| formula | space group | case | functional | remark | result |
|---|---|---|---|---|---|
| HfO2 | Pca21 | C on O's site next to F on O's site, charge 0, spin 1/2, on the O site with 3 Hf at a mean 2.10 Å and the O site with 4 Hf at a mean 2.18 Å, about C1 symmetry, nucleus: F with 3 Hf at 2.19 to 2.29 Å and 1 O at 2.44 Å, part of the defect, 2.79 Å from the atom with the most spin | r2SCAN on HSE06 geometries | this charge is never the stable one; the electron may be partly the host's own | N↑ − N↓ in the atom's Voronoi cell 0.000 electrons |
| alpha-Al2O3 | R-3c, No. 167 | Pd_Al defect, charge -1, spin 1, about C3 symmetry, nucleus: Pd with 6 O at 2.07 to 2.18 Å, part of the defect and with the most spin | r2SCAN on HSE06 geometries | - | N↑ − N↓ in the atom's Voronoi cell 1.342 electrons |
| HfZrO4 | Pc, No. 7 | Y_Zr–Al_Zr pair, polar orthorhombic phase, Hf and Zr in alternate (001) planes, charge -1, spin 1/2, about C1 symmetry, nucleus: Y with 8 O at 2.14 to 3.04 Å, part of the defect, 2.58 Å from the atom with the most spin | PBEsol on HSE06 geometries | this charge is never the stable one | N↑ − N↓ in the atom's Voronoi cell 0.001 electrons |
| 4H-SiC | - | defect pair of vanadium on the silicon site and boron on the silicon site, 4H polytype, charge -1, spin 1/2, on the hexagonal site of Si and the quasi-cubic site of Si, about C1 symmetry, nucleus: Si with 4 C at 1.87 to 1.90 Å, 3.2 Å from the atom with the most spin | r2SCAN on HSE06 geometries | - | N↑ − N↓ in the atom's Voronoi cell 0.010 electrons |
| diamond-cubic Ge | Fd-3m, No. 227 | H_i–V_Ge pair, at the measured lattice, charge -2, spin 1/2, about Cs symmetry, nucleus: Ge with 4 Ge at 2.46 to 2.52 Å, 4.47 Å from the atom with the most spin, mean of 2 alike | PBEsol on HSE06 geometries | probably depends on the cell's size; sensitive to the k-mesh | N↑ − N↓ in the atom's Voronoi cell 0.013 electrons |
| zinc-blende InP | - | H_i defect, charge 0, spin 1/2, about C3v symmetry, nucleus: P with 4 In at 2.55 to 2.56 Å, 6.49 Å from the atom with the most spin, mean of 3 alike | r2SCAN on HSE06 geometries | this charge is never the stable one | N↑ − N↓ in the atom's Voronoi cell 0.017 electrons |
| monoclinic ZrO2 | - | Si_Zr–Si_Zr pair, charge -1, spin 1/2, about C1 symmetry, nucleus: Zr with 7 O at 2.03 to 2.31 Å, 5.79 Å from the atom with the most spin | PBEsol on HSE06 geometries | this charge is never the stable one | N↑ − N↓ in the atom's Voronoi cell 0.017 electrons |
| monoclinic InGaZnO4 | P2/m, No. 10 | W_In–Mg_Zn pair, Ga and Zn ordered in rows, charge +1, spin 1, on the In site with 6 O at a mean 2.19 Å, about C1 symmetry, nucleus: W with 6 O at 2.02 to 2.12 Å, part of the defect and with the most spin | HSE06 | sensitive to the k-mesh | N↑ − N↓ in the atom's Voronoi cell 1.537 electrons; s-orbital spin population in the atom's PAW sphere 0.112 electrons; p-orbital spin population in the atom's PAW sphere 0.004 electrons; Nd↑ − Nd↓ in the atom's PAW sphere 1.454 electrons; f-orbital spin population in the atom's PAW sphere 0.001 electrons |
| zinc-blende GaP | - | Hf_Ga defect, charge 0, spin 1/2, about D2 symmetry, nucleus: Ga with 4 P at 2.35 to 2.36 Å, 3.9 Å from the atom with the most spin, mean of 4 alike, the higher in isotropic coupling's size of 2 such | PBEsol on HSE06 geometries | - | N↑ − N↓ in the atom's Voronoi cell 0.011 electrons |
| h-BN | P63/mmc, No. 194 | Mg_B–Mg_B pair, at the measured lattice, charge -1, spin 1/2, about C1 symmetry, nucleus: Mg with 4 N at 1.92 to 2.27 Å, part of the defect, 1.92 Å from the atom with the most spin | HSE06 | this charge is never the stable one | N↑ − N↓ in the atom's Voronoi cell 0.015 electrons; s-orbital spin population in the atom's PAW sphere -0.001 electrons; p-orbital spin population in the atom's PAW sphere 0.005 electrons; Nd↑ − Nd↓ in the atom's PAW sphere 0.005 electrons |
| bixbyite Y2O3 | - | Sn_Y defect, charge -2, spin 1/2, on the Y site with 6 O at a mean 2.28 Å, about C3 symmetry, nucleus: Sn with 3 O at 2.39 to 2.40 Å, part of the defect and with the most spin | PBEsol on HSE06 geometries | this charge is never the stable one | N↑ − N↓ in the atom's Voronoi cell 0.383 electrons |
| rutile (TiO2) | - | Mn_Ti defect, charge -2, spin 5/2, about D2h symmetry, nucleus: Ti with 6 O at 1.87 to 1.99 Å, 3.56 Å from the atom with the most spin, mean of 4 alike | PBEsol on HSE06 geometries | - | N↑ − N↓ in the atom's Voronoi cell 0.053 electrons |